Computed values

Q: What does RPBE give for Rh self-diffusion along the coincidence interface of Rh(111) with Ti(0001) (matched at 16:13 surface cells, rotated by 13.9°, Ti strained by 1.6% and 1.6%) (remark: the same calculation in r2SCAN missed its lab check; an idealized interface; metastable, as the host can rebuild around the defect; a lower path may exist)?
A: The Em(V_Rh) along [-101] is 1.58 eV and the Em(V_Rh) along [1-21] is 1.58 eV.

Q: What does r2SCAN+rVV10 give for Rh self-diffusion in bulk Rh (remark: the same calculation in r2SCAN missed its lab check)?
A: The migration barrier of the Rh vacancy is 1.96 eV and the migration barrier of the Rh self-interstitial is 0.25 eV.

Q: What does RPBE give for Rh self-diffusion along the coincidence interface of Rh(111) with bcc Ta(110) (near-coincidence match 6:5, rotated through 19.5°, Ta layer strained in plane by -0.4% and -2.4%) (remark: the same calculation in r2SCAN missed its lab check; an idealized interface; metastable, as the host can rebuild around the defect)?
A: The Em(V_Rh) along [-101] is 1.43 eV and the Em(V_Rh) along [1-21] is 1.44 eV.

Q: What does r2SCAN meta-GGA give for Rh self-diffusion along the coincidence interface of Rh(111) with O-terminated α-quartz SiO2(0001) (13:4 surface unit cells, twist angle 13.9°, in-plane strain in SiO2 of -1.5% and -1.5%) (remark: this method missed its lab check; an idealized interface)?
A: The Em(V_Rh) along [-101] is 1.78 eV and the Em(V_Rh) along [1-21] is 1.78 eV.